r²SCAN ΔSCF on r²SCAN+rVV10 geometries run on α-cristobalite SiO2(101) with 4.9 Q³ silanols/nm², C atom (in C9H23HfN3; bonded to 3 H and N; C-N 1.46 Å) of the adsorbed product of the step O-Hf(NEtMe)3* + H → O-Hf(NEtMe)2(NMeCHMe)* + H2 (earlier: Hf(NEtMe)4 binds at O-H and loses NEtMe as HNEtMe), adsorbate coverage of 0.61 per nm² (remark: its lab check passed, but had no case like this; the product may have lower forms) finished: C 1s binding energy (referenced to the vacuum level of the adsorbate-free surface, calibrated to one measured line) = 291.19 eV